Formula  Symmetry  Case  Theory  Remark  Result  experiment
SnZrMg4O8  #216  -  PBE+U  -  calculated bandgap energy 2.69 eV  -
ordered KTa0.5Nb0.5O3  #123  (110) plane strained biaxially by +1%, remaining dimensions unchanged  HSE06@PBE  -  calculated bandgap energy 3.44 eV  unstrained KTa0.5Nb0.5O3 (alloy): band gap = 3.6 eV
FePS3  #12  +2.4% biaxial strain parallel to (001)  r²SCAN  not the ground state  net magnetic moment μ 0.00 μ_B/atom  -
ordered Cd0.5Hg0.5Se  #156  -  r²SCAN+D3(BJ)  -  volume per atom 28.9 A^3/atom  -
TiYGe  #129  -  MACE-MPA-0 (machine-learned potential)  -  heat of formation -0.72 eV atom⁻¹  -
ordered CuGa0.5Al0.5O2  #12  -  GGA-PBEsol  doubtful  orientationally averaged effective hole mass (harmonic average) 1.709 mₑ  -
Ga2YLaO6  #155  [0001] axis strained uniaxially by +2%  GGA-PBEsol  -  average lateral strain -0.432 %  -
CdSnO2  -  sheet  LDA  -  calculated bandgap energy 1.88 eV  -
PbO  -  nanosheet, uniaxially strained in-plane by +2.4%, normal to a shortest lattice vector, remaining dimensions unchanged  GLLB-SC  -  calculated minimum direct band gap 5.261 eV  -
Ti2InN  P63/mmc  +1.5% uniaxial strain along [0001]  LDA  -  volume per atom 13.7 A^3/atom  -
ZrSiC2  #186  -  GW (G0W0 from PBE)  -  calculated minimum direct band gap 1.170 eV  -
ordered Al0.5In0.5GaO3  #164  -  SevenNet-l3i5+D3(BJ) (machine-learned potential)  without LO-TO splitting  highest-frequency Γ mode without LO–TO splitting 653 cm-1  -
MnCoPd3Fe3  P-4m2  -  GGA-PBE  doubtful  net magnetic moment μ 1.88 μ_B/atom  -
WMoO6  P4/mmm  at 7.5 GPa  GGA-PBEsol  -  unit-cell parameter a 3.762 Å; unit-cell edge length c 7.523 Å; crystallographic density Dx 5.861 g/cm³; average nearest-neighbor distance 1.879 Å  -
TiN  Fm-3m  on the lattice of HfN  CHGNet 0.3.0 (machine-learned potential)  -  elastic stiffness coefficient c11 94.44 GPa; elastic stiffness coefficient c12 170.9 GPa; elastic stiffness coefficient c44 60.13 GPa  -
ReW3S2Se6  #156  -  PBE+D3(BJ)  -  heat of formation -0.54 eV atom⁻¹  -